- BN [F-43m], F on N's site, charge +2, no free-carrier scattering, 1e20 defects/cm³: HSE06 (partly with r²SCAN force constants) + T-matrix and Boltzmann transport (remark: the same calculation in r2SCAN missed its lab check on dopants that give free carriers; the defect's scattering is probably a little low) mean phonon scattering rate at 3 THz due solely to defect-induced IFC changes 0.85 ns⁻¹, mean phonon scattering rate at 4 THz due solely to defect-induced IFC changes 4.0 ns⁻¹, mean phonon scattering rate at 6 THz due solely to defect-induced IFC changes 300 ns⁻¹, mean phonon scattering rate at 8 THz due solely to defect-induced IFC changes 60 ns⁻¹, mean phonon scattering rate at 12 THz due solely to defect-induced IFC changes 22 ns⁻¹, mean phonon scattering rate at 16 THz due solely to defect-induced IFC changes 83 ns⁻¹
- zinc-blende boron phosphide, nickel interstitial (Ni_i), with 1 × 10²⁰ cm⁻³ of charge-neutral defects: HSE06 (partly with r²SCAN force constants) + T-matrix and Boltzmann transport (remark: the same calculation in r2SCAN missed its lab check) mean phonon scattering rate at 1.5 THz due solely to defect-induced IFC changes 0.094 ns⁻¹, mean phonon scattering rate at 2 THz due solely to defect-induced IFC changes 0.31 ns⁻¹, mean phonon scattering rate at 3 THz due solely to defect-induced IFC changes 1.9 ns⁻¹, mean phonon scattering rate at 4 THz due solely to defect-induced IFC changes 7.9 ns⁻¹, mean phonon scattering rate at 6 THz due solely to defect-induced IFC changes 88 ns⁻¹, mean phonon scattering rate at 8 THz due solely to defect-induced IFC changes 64 ns⁻¹
- diamond-cubic germanium, chromium at a substitutional site (Cr_Ge), defect conc. 1E20/cm3, q = -1, 3 unpaired e⁻, excl. free-carrier scattering: r²SCAN + T-matrix and Boltzmann transport (remark: this method missed its lab check on dopants that give free carriers; leaves out scattering by the defect's spin or reorientation) mean phonon scattering rate at 0.5 THz due solely to defect-induced IFC changes 1.3 ns⁻¹, mean phonon scattering rate at 1 THz due solely to defect-induced IFC changes 250 ns⁻¹, mean phonon scattering rate at 1.5 THz due solely to defect-induced IFC changes 66 ns⁻¹, mean phonon scattering rate at 2 THz due solely to defect-induced IFC changes 91 ns⁻¹, mean phonon scattering rate at 3 THz due solely to defect-induced IFC changes 70 ns⁻¹, mean phonon scattering rate at 4 THz due solely to defect-induced IFC changes 12 ns⁻¹
- ZB gallium arsenide, carbon at the gallium position (C_Ga), net charge +1 per defect, number density 1 x 10^20/cm^3, scattering by free charge carriers excluded: PBEsol (partly with r²SCAN force constants) + T-matrix and Boltzmann transport (remark: the same calculation in r2SCAN missed its lab check on dopants that give free carriers; the defect's scattering is probably a little low) mean phonon scattering rate at 0.5 THz due solely to defect-induced IFC changes 0.0081 ns⁻¹, mean phonon scattering rate at 1 THz due solely to defect-induced IFC changes 0.24 ns⁻¹, mean phonon scattering rate at 1.5 THz due solely to defect-induced IFC changes 3.9 ns⁻¹, mean phonon scattering rate at 2 THz due solely to defect-induced IFC changes 26 ns⁻¹, mean phonon scattering rate at 3 THz due solely to defect-induced IFC changes 65 ns⁻¹, mean phonon scattering rate at 4 THz due solely to defect-induced IFC changes 9.6 ns⁻¹
- wurtzite aluminum nitride [P6_3mc], selenium at the nitrogen position (Se_N), net charge +1 per defect, number density 1 x 10^20/cm^3, scattering by free charge carriers excluded: HSE06 (partly with r²SCAN force constants) + T-matrix and Boltzmann transport (remark: the same calculation in r2SCAN missed its lab check on dopants that give free carriers; the defect's scattering is probably a little low) mean phonon scattering rate at 2 THz due solely to defect-induced IFC changes 0.19 ns⁻¹, mean phonon scattering rate at 3 THz due solely to defect-induced IFC changes 1.3 ns⁻¹, mean phonon scattering rate at 4 THz due solely to defect-induced IFC changes 6.8 ns⁻¹, mean phonon scattering rate at 6 THz due solely to defect-induced IFC changes 94 ns⁻¹, mean phonon scattering rate at 8 THz due solely to defect-induced IFC changes 110 ns⁻¹, mean phonon scattering rate at 12 THz due solely to defect-induced IFC changes 85 ns⁻¹
- 4H-silicon carbide, zinc at the silicon position (Zn_Si), 4H phase, Si h-site, charge q = 0, 2 unpaired spins, defect density 1e20 cm⁻³: HSE06 (partly with r²SCAN force constants) + T-matrix and Boltzmann transport (remark: the same calculation in r2SCAN missed its lab check; leaves out scattering by the defect's spin or reorientation; rough, as its electronic state depends on the k-points) mean phonon scattering rate at 2 THz due solely to defect-induced IFC changes 0.48 ns⁻¹, mean phonon scattering rate at 3 THz due solely to defect-induced IFC changes 2.7 ns⁻¹, mean phonon scattering rate at 4 THz due solely to defect-induced IFC changes 10 ns⁻¹, mean phonon scattering rate at 6 THz due solely to defect-induced IFC changes 120 ns⁻¹, mean phonon scattering rate at 8 THz due solely to defect-induced IFC changes 140 ns⁻¹, mean phonon scattering rate at 12 THz due solely to defect-induced IFC changes 130 ns⁻¹
- zincite (zinc oxide), copper interstitial (Cu_i), net charge +1 per defect, number density 1 x 10^20/cm^3, scattering by free charge carriers excluded: HSE06 (partly with r²SCAN force constants) + T-matrix and Boltzmann transport (remark: the same calculation in r2SCAN missed its lab check on dopants that give free carriers; the defect's scattering is probably a little low) mean phonon scattering rate at 1.5 THz due solely to defect-induced IFC changes 2.1 ns⁻¹, mean phonon scattering rate at 2 THz due solely to defect-induced IFC changes 20 ns⁻¹, mean phonon scattering rate at 3 THz due solely to defect-induced IFC changes 79 ns⁻¹, mean phonon scattering rate at 4 THz due solely to defect-induced IFC changes 79 ns⁻¹
- α-gallium oxide [R-3c], silicon at the gallium position (Si_Ga), net charge +1 per defect, number density 1 x 10^20/cm^3, scattering by free charge carriers excluded: HSE06 (partly with r²SCAN force constants) + T-matrix and Boltzmann transport (remark: the same calculation in r2SCAN missed its lab check on dopants that give free carriers; the defect's scattering is probably a little low) mean phonon scattering rate at 1.5 THz due solely to defect-induced IFC changes 0.43 ns⁻¹, mean phonon scattering rate at 2 THz due solely to defect-induced IFC changes 2.1 ns⁻¹, mean phonon scattering rate at 3 THz due solely to defect-induced IFC changes 35 ns⁻¹, mean phonon scattering rate at 4 THz due solely to defect-induced IFC changes 51 ns⁻¹, mean phonon scattering rate at 6 THz due solely to defect-induced IFC changes 30 ns⁻¹, mean phonon scattering rate at 8 THz due solely to defect-induced IFC changes 61 ns⁻¹
- c-silicon, boron at a substitutional site (B_Si), net charge -1 per defect, number density 1 x 10^20/cm^3, scattering by free charge carriers excluded: HSE06 (partly with r²SCAN force constants) + T-matrix and Boltzmann transport (remark: the same calculation in r2SCAN missed its lab check on dopants that give free carriers) mean phonon scattering rate at 1 THz due solely to defect-induced IFC changes 0.0050 ns⁻¹, mean phonon scattering rate at 1.5 THz due solely to defect-induced IFC changes 0.030 ns⁻¹, mean phonon scattering rate at 2 THz due solely to defect-induced IFC changes 0.12 ns⁻¹, mean phonon scattering rate at 3 THz due solely to defect-induced IFC changes 1.3 ns⁻¹, mean phonon scattering rate at 4 THz due solely to defect-induced IFC changes 12 ns⁻¹, mean phonon scattering rate at 6 THz due solely to defect-induced IFC changes 42 ns⁻¹
- zinc-blende AlAs [F-43m], Si on Al's site, charge +1, no free-carrier scattering, 1e20 defects/cm³: HSE06 (partly with r²SCAN force constants) + T-matrix and Boltzmann transport (remark: the same calculation in r2SCAN missed its lab check on dopants that give free carriers; the defect's scattering is probably a little low) mean phonon scattering rate at 0.5 THz due solely to defect-induced IFC changes 0.0019 ns⁻¹, mean phonon scattering rate at 1 THz due solely to defect-induced IFC changes 0.034 ns⁻¹, mean phonon scattering rate at 1.5 THz due solely to defect-induced IFC changes 0.23 ns⁻¹, mean phonon scattering rate at 2 THz due solely to defect-induced IFC changes 1.4 ns⁻¹, mean phonon scattering rate at 3 THz due solely to defect-induced IFC changes 18 ns⁻¹, mean phonon scattering rate at 4 THz due solely to defect-induced IFC changes 22 ns⁻¹
- cubic gallium antimonide, boron at the gallium position (B_Ga), with 1 × 10²⁰ cm⁻³ of charge-neutral defects: r²SCAN + T-matrix and Boltzmann transport (remark: this method missed its lab check) mean phonon scattering rate at 0.5 THz due solely to defect-induced IFC changes 0.023 ns⁻¹, mean phonon scattering rate at 1 THz due solely to defect-induced IFC changes 0.58 ns⁻¹, mean phonon scattering rate at 1.5 THz due solely to defect-induced IFC changes 12 ns⁻¹, mean phonon scattering rate at 2 THz due solely to defect-induced IFC changes 53 ns⁻¹, mean phonon scattering rate at 3 THz due solely to defect-induced IFC changes 5.8 ns⁻¹
- MgO (magnesium oxide) [Fm-3m], arsenic at the magnesium position (As_Mg), net charge +3 per defect, number density 1 x 10^20/cm^3, scattering by free charge carriers excluded: PBEsol (partly with r²SCAN force constants) + T-matrix and Boltzmann transport (remark: the same calculation in r2SCAN missed its lab check on dopants that give free carriers; the defect's scattering is probably a little low) mean phonon scattering rate at 2 THz due solely to defect-induced IFC changes 0.72 ns⁻¹, mean phonon scattering rate at 3 THz due solely to defect-induced IFC changes 2.9 ns⁻¹, mean phonon scattering rate at 4 THz due solely to defect-induced IFC changes 7.7 ns⁻¹, mean phonon scattering rate at 6 THz due solely to defect-induced IFC changes 91 ns⁻¹, mean phonon scattering rate at 8 THz due solely to defect-induced IFC changes 120 ns⁻¹, mean phonon scattering rate at 12 THz due solely to defect-induced IFC changes 210 ns⁻¹
- zinc-blende boron arsenide, hydrogen interstitial (H_i), net charge -1 per defect, number density 1 x 10^20/cm^3, scattering by free charge carriers excluded: HSE06 (partly with r²SCAN force constants) + T-matrix and Boltzmann transport (remark: the same calculation in r2SCAN missed its lab check on dopants that give free carriers; from a small supercell, whose images affect the defect strongly) mean phonon scattering rate at 1.5 THz due solely to defect-induced IFC changes 0.17 ns⁻¹, mean phonon scattering rate at 2 THz due solely to defect-induced IFC changes 0.60 ns⁻¹, mean phonon scattering rate at 3 THz due solely to defect-induced IFC changes 4.9 ns⁻¹, mean phonon scattering rate at 4 THz due solely to defect-induced IFC changes 33 ns⁻¹, mean phonon scattering rate at 6 THz due solely to defect-induced IFC changes 41 ns⁻¹, mean phonon scattering rate at 8 THz due solely to defect-induced IFC changes 32 ns⁻¹
- ZnInGaO4 (indium gallium zinc oxide) [R3m], titanium at the gallium position (Ti_Ga), ordered structure, +1 charge state, defect concentration 1×10²⁰ cm⁻³, electron-phonon scattering neglected: PBEsol (partly with r²SCAN force constants) + T-matrix and Boltzmann transport (remark: the same calculation in r2SCAN missed its lab check on dopants that give free carriers; the defect's scattering is probably a little low; the real, disordered material conducts heat much less well) mean phonon scattering rate at 0.5 THz due solely to defect-induced IFC changes 0.0047 ns⁻¹, mean phonon scattering rate at 1 THz due solely to defect-induced IFC changes 0.065 ns⁻¹, mean phonon scattering rate at 1.5 THz due solely to defect-induced IFC changes 0.30 ns⁻¹, mean phonon scattering rate at 2 THz due solely to defect-induced IFC changes 1.1 ns⁻¹, mean phonon scattering rate at 3 THz due solely to defect-induced IFC changes 20 ns⁻¹, mean phonon scattering rate at 4 THz due solely to defect-induced IFC changes 25 ns⁻¹
- rutile tin dioxide, germanium at the tin position (Ge_Sn), with 1 × 10²⁰ cm⁻³ of charge-neutral defects: HSE06 (partly with r²SCAN force constants) + T-matrix and Boltzmann transport (remark: the same calculation in r2SCAN missed its lab check) mean phonon scattering rate at 1.5 THz due solely to defect-induced IFC changes 0.15 ns⁻¹, mean phonon scattering rate at 2 THz due solely to defect-induced IFC changes 0.47 ns⁻¹, mean phonon scattering rate at 3 THz due solely to defect-induced IFC changes 3.3 ns⁻¹, mean phonon scattering rate at 4 THz due solely to defect-induced IFC changes 14 ns⁻¹, mean phonon scattering rate at 6 THz due solely to defect-induced IFC changes 26 ns⁻¹, mean phonon scattering rate at 8 THz due solely to defect-induced IFC changes 59 ns⁻¹
- zinc-blende gallium phosphide, carbon at the gallium position (C_Ga), defect charge -1, C in a relaxed off-site position, scattering by free carriers excluded, 1e20 defects per cm³: r²SCAN + T-matrix and Boltzmann transport (remark: this method missed its lab check on dopants that give free carriers; the defect's scattering is probably a little low) mean phonon scattering rate at 0.5 THz due solely to defect-induced IFC changes 0.015 ns⁻¹, mean phonon scattering rate at 1 THz due solely to defect-induced IFC changes 0.31 ns⁻¹, mean phonon scattering rate at 1.5 THz due solely to defect-induced IFC changes 2.5 ns⁻¹, mean phonon scattering rate at 2 THz due solely to defect-induced IFC changes 18 ns⁻¹, mean phonon scattering rate at 3 THz due solely to defect-induced IFC changes 55 ns⁻¹
- bixbyite indium oxide [Ia-3], carbon at the indium position (C_In), C displaced from the C2 In site (C_i–V_In-like), q = +1, without phonon-carrier scattering, 1×10²⁰ defects/cm³: r²SCAN + T-matrix and Boltzmann transport (remark: this method missed its lab check on dopants that give free carriers; the defect's scattering is probably a little low; rough, as an atom is too loosely held to be harmonic) mean phonon scattering rate at 0.5 THz due solely to defect-induced IFC changes 0.25 ns⁻¹, mean phonon scattering rate at 1 THz due solely to defect-induced IFC changes 4.6 ns⁻¹, mean phonon scattering rate at 1.5 THz due solely to defect-induced IFC changes 52 ns⁻¹, mean phonon scattering rate at 2 THz due solely to defect-induced IFC changes 99 ns⁻¹, mean phonon scattering rate at 3 THz due solely to defect-induced IFC changes 160 ns⁻¹, mean phonon scattering rate at 4 THz due solely to defect-induced IFC changes 140 ns⁻¹
- corundum (alumina), antimony at the aluminum position (Sb_Al), with 1 × 10²⁰ cm⁻³ of charge-neutral defects: r²SCAN + T-matrix and Boltzmann transport (remark: this method missed its lab check) mean phonon scattering rate at 2 THz due solely to defect-induced IFC changes 0.61 ns⁻¹, mean phonon scattering rate at 3 THz due solely to defect-induced IFC changes 3.2 ns⁻¹, mean phonon scattering rate at 4 THz due solely to defect-induced IFC changes 11 ns⁻¹, mean phonon scattering rate at 6 THz due solely to defect-induced IFC changes 110 ns⁻¹, mean phonon scattering rate at 8 THz due solely to defect-induced IFC changes 150 ns⁻¹, mean phonon scattering rate at 12 THz due solely to defect-induced IFC changes 180 ns⁻¹
- cubic indium arsenide [F-43m], sulfur at the arsenic position (S_As), net charge +1 per defect, number density 1 x 10^20/cm^3, scattering by free charge carriers excluded: PBEsol (partly with r²SCAN force constants) + T-matrix and Boltzmann transport (remark: the same calculation in r2SCAN missed its lab check on dopants that give free carriers; the defect's scattering is probably a little low; the host's gap nearly or wholly closes in this functional) mean phonon scattering rate at 0.5 THz due solely to defect-induced IFC changes 0.0056 ns⁻¹, mean phonon scattering rate at 1 THz due solely to defect-induced IFC changes 0.62 ns⁻¹, mean phonon scattering rate at 1.5 THz due solely to defect-induced IFC changes 20 ns⁻¹, mean phonon scattering rate at 2 THz due solely to defect-induced IFC changes 12 ns⁻¹
- cubic diamond (carbon), sodium at a substitutional site (Na_C), defect conc. 1E20/cm3, q = +1, 2 unpaired e⁻, excl. free-carrier scattering: PBEsol (partly with r²SCAN force constants) + T-matrix and Boltzmann transport (remark: the same calculation in r2SCAN missed its lab check on dopants that give free carriers; leaves out scattering by the defect's spin or reorientation; rough, as its spin state depends on the k-points; sensitive to a small gap between the defect's levels) mean phonon scattering rate at 4 THz due solely to defect-induced IFC changes 3.1 ns⁻¹, mean phonon scattering rate at 6 THz due solely to defect-induced IFC changes 160 ns⁻¹, mean phonon scattering rate at 8 THz due solely to defect-induced IFC changes 290 ns⁻¹, mean phonon scattering rate at 12 THz due solely to defect-induced IFC changes 62 ns⁻¹, mean phonon scattering rate at 16 THz due solely to defect-induced IFC changes 150 ns⁻¹, mean phonon scattering rate at 24 THz due solely to defect-induced IFC changes 120 ns⁻¹
- zinc-blende GeSi, zirconium at the germanium position (Zr_Ge), ordered host, charge-neutral defect with zirconium relaxed off-center, defect density 1E20/cm³: HSE06 (partly with r²SCAN force constants) + T-matrix and Boltzmann transport (remark: the same calculation in r2SCAN missed its lab check; from a small supercell, whose images affect the defect strongly; the real, disordered material conducts heat much less well) mean phonon scattering rate at 0.5 THz due solely to defect-induced IFC changes 0.042 ns⁻¹, mean phonon scattering rate at 1 THz due solely to defect-induced IFC changes 0.73 ns⁻¹, mean phonon scattering rate at 1.5 THz due solely to defect-induced IFC changes 4.7 ns⁻¹, mean phonon scattering rate at 2 THz due solely to defect-induced IFC changes 27 ns⁻¹, mean phonon scattering rate at 3 THz due solely to defect-induced IFC changes 110 ns⁻¹, mean phonon scattering rate at 4 THz due solely to defect-induced IFC changes 72 ns⁻¹
- argutite (germanium dioxide), tin at the germanium position (Sn_Ge), with 1 × 10²⁰ cm⁻³ of charge-neutral defects: HSE06 (partly with r²SCAN force constants) + T-matrix and Boltzmann transport (remark: the same calculation in r2SCAN missed its lab check) mean phonon scattering rate at 1.5 THz due solely to defect-induced IFC changes 0.084 ns⁻¹, mean phonon scattering rate at 2 THz due solely to defect-induced IFC changes 0.23 ns⁻¹, mean phonon scattering rate at 3 THz due solely to defect-induced IFC changes 1.1 ns⁻¹, mean phonon scattering rate at 4 THz due solely to defect-induced IFC changes 9.6 ns⁻¹, mean phonon scattering rate at 6 THz due solely to defect-induced IFC changes 27 ns⁻¹, mean phonon scattering rate at 8 THz due solely to defect-induced IFC changes 32 ns⁻¹